DFT results

We ran r2SCAN + a Boltzmann size-effect model on C40 TaSi₂ ((101̄1) single crystal, in-plane transport perpendicular to [1̄21̄0], fully diffuse surface scattering (p = 0)) (remark: not checked against measurements; its bulk resistivity comes from a calculation that missed its lab check) and found that its 295 K resistivity of a square nanowire, 5 nm × 5 nm cross-section is 71.4 micro-ohm cm, its 295 K resistivity of a square nanowire, 10 nm × 10 nm cross-section is 48.1 micro-ohm cm and its 295 K resistivity of a square nanowire, 20 nm × 20 nm cross-section is 36.3 micro-ohm cm.
When Ni₂LuGe₂ (I4/mmm) ((110) single crystal, in-plane transport perpendicular to [11̄1], fully diffuse surface scattering (p = 0)) is calculated with r2SCAN + a Boltzmann size-effect model (remark: not checked against measurements; its bulk resistivity comes from a calculation that missed its lab check), the 295 K resistivity of a square nanowire, 5 nm × 5 nm cross-section is 51.4 micro-ohm cm, the 295 K resistivity of a square nanowire, 10 nm × 10 nm cross-section is 38.9 micro-ohm cm and the 295 K resistivity of a square nanowire, 20 nm × 20 nm cross-section is 32.5 micro-ohm cm.
When β-WB (Cmcm) ((110) top surface, current in that plane and perpendicular to [001], single crystal with fully diffuse surfaces) is calculated with r2SCAN + a Boltzmann size-effect model (remark: not checked against measurements; its bulk resistivity comes from a calculation that missed its lab check), the 295 K resistivity of a square nanowire, 5 nm × 5 nm cross-section is 29.8 micro-ohm cm, the 295 K resistivity of a square nanowire, 10 nm × 10 nm cross-section is 21.1 micro-ohm cm and the 295 K resistivity of a square nanowire, 20 nm × 20 nm cross-section is 16.8 micro-ohm cm.
When MgCu2 (Fd-3m) (averaged over orientations, single crystal with fully diffuse surfaces) is calculated with PBEsol + a Boltzmann size-effect model (remark: not checked against measurements; its bulk resistivity comes from a calculation that missed its lab check), the 295 K resistivity of a square nanowire, 5 nm × 5 nm cross-section is 20.6 micro-ohm cm, the 295 K resistivity of a square nanowire, 10 nm × 10 nm cross-section is 12.5 micro-ohm cm, the 295 K resistivity of a square nanowire, 20 nm × 20 nm cross-section is 8.41 micro-ohm cm and the 295 K resistivity of a square nanowire, 50 nm × 50 nm cross-section is 5.91 micro-ohm cm.
When B2 AlRh (Pm3̄m) ((110) single crystal, in-plane transport perpendicular to [001], fully diffuse surface scattering (p = 0)) is calculated with r2SCAN + a Boltzmann size-effect model (remark: not checked against measurements; its bulk resistivity comes from a calculation that missed its lab check), the 295 K resistivity of a square nanowire, 5 nm × 5 nm cross-section is 41.7 micro-ohm cm, the 295 K resistivity of a square nanowire, 10 nm × 10 nm cross-section is 23.9 micro-ohm cm and the 295 K resistivity of a square nanowire, 20 nm × 20 nm cross-section is 14.4 micro-ohm cm.
We ran r2SCAN + a Boltzmann size-effect model on Heusler InCu₂Sc (single-crystalline, (111) top surface, I ∥ [101̄], specularity parameter p = 0 at all surfaces) (remark: not checked against measurements; its bulk resistivity comes from a calculation that missed its lab check) and found that its 295 K resistivity of a square nanowire, 5 nm × 5 nm cross-section is 45.9 micro-ohm cm, its 295 K resistivity of a square nanowire, 10 nm × 10 nm cross-section is 29.4 micro-ohm cm and its 295 K resistivity of a square nanowire, 20 nm × 20 nm cross-section is 21.3 micro-ohm cm.
We ran r2SCAN + a Boltzmann size-effect model on B2 BeCu (single-crystalline, (110) top surface, I ∥ [001], specularity parameter p = 0 at all surfaces) (remark: not checked against measurements; its bulk resistivity comes from a calculation that missed its lab check) and found that its 295 K resistivity of a square nanowire, 5 nm × 5 nm cross-section is 12.8 micro-ohm cm, its 295 K resistivity of a square nanowire, 10 nm × 10 nm cross-section is 8.53 micro-ohm cm and its 295 K resistivity of a square nanowire, 20 nm × 20 nm cross-section is 6.24 micro-ohm cm.
When Cu3Al (Pmmn) ((011) top surface, current in that plane and perpendicular to [100], single crystal with fully diffuse surfaces, with the a axis shorter than b) is calculated with r2SCAN + a Boltzmann size-effect model (remark: not checked against measurements; its bulk resistivity comes from a calculation that missed its lab check), the 295 K resistivity of a square nanowire, 5 nm × 5 nm cross-section is 24.4 micro-ohm cm, the 295 K resistivity of a square nanowire, 10 nm × 10 nm cross-section is 14.8 micro-ohm cm and the 295 K resistivity of a square nanowire, 20 nm × 20 nm cross-section is 9.91 micro-ohm cm.
We ran r2SCAN + a Boltzmann size-effect model on SnPd₂Li (Fm3̄m) ((001) single crystal, in-plane transport perpendicular to [110], fully diffuse surface scattering (p = 0)) (remark: not checked against measurements; its bulk resistivity comes from a calculation that missed its lab check; the phonons aren't converged; the lattice has imaginary phonons at 295 K in one or more functionals) and found that its 295 K resistivity of a square nanowire, 5 nm × 5 nm cross-section is 27.0 micro-ohm cm, its 295 K resistivity of a square nanowire, 10 nm × 10 nm cross-section is 18.1 micro-ohm cm and its 295 K resistivity of a square nanowire, 20 nm × 20 nm cross-section is 13.5 micro-ohm cm.
When TiCr2 (Fd-3m) (averaged over orientations, single crystal with fully diffuse surfaces) is calculated with r2SCAN + a Boltzmann size-effect model (remark: not checked against measurements; its bulk resistivity comes from a calculation that missed its lab check), the 295 K resistivity of a square nanowire, 5 nm × 5 nm cross-section is 40.6 micro-ohm cm, the 295 K resistivity of a square nanowire, 10 nm × 10 nm cross-section is 27.3 micro-ohm cm, the 295 K resistivity of a square nanowire, 20 nm × 20 nm cross-section is 20.5 micro-ohm cm and the 295 K resistivity of a square nanowire, 50 nm × 50 nm cross-section is 16.4 micro-ohm cm.
We ran r2SCAN + a Boltzmann size-effect model on YNi2Ge2 (I4/mmm) ((100) top surface, current along [010], single crystal with fully diffuse surfaces) (remark: not checked against measurements; its bulk resistivity comes from a calculation that missed its lab check) and found that its 295 K resistivity of a square nanowire, 5 nm × 5 nm cross-section is 57.7 micro-ohm cm, its 295 K resistivity of a square nanowire, 10 nm × 10 nm cross-section is 43.5 micro-ohm cm and its 295 K resistivity of a square nanowire, 20 nm × 20 nm cross-section is 36.1 micro-ohm cm.
We ran r2SCAN + a Boltzmann size-effect model on CuAuSn (I4/mmm) ((110) top surface, current in that plane and perpendicular to [1-10], single crystal with fully diffuse surfaces) (remark: not checked against measurements; its bulk resistivity comes from a calculation that missed its lab check) and found that its 295 K resistivity of a square nanowire, 5 nm × 5 nm cross-section is 35.6 micro-ohm cm, its 295 K resistivity of a square nanowire, 10 nm × 10 nm cross-section is 26.2 micro-ohm cm and its 295 K resistivity of a square nanowire, 20 nm × 20 nm cross-section is 21.1 micro-ohm cm.